MACE-MPA-0 (machine-learned potential) predicts that monoclinic ordered NiGe₀.₄Si₀.₆ (C2/m, no. 12) has a cell volume per atom of 13.0 Å3/atom.